Computed values

C (space group Fd-3m), Se on C's site, charge +1, spin 1/2, about Cs symmetry, nucleus: C with 4 C at 1.54 to 1.57 Å, 2.93 Å from the atom with the most spin by PBEsol on HSE06 geometries -> ¹³C isotropic hyperfine parameter a<sub>iso</sub> 39.3 MHz, b(¹³C) (where A∥ = a + 2b) 0.96 MHz, Voronoi atomic spin population ρ 0.013 electrons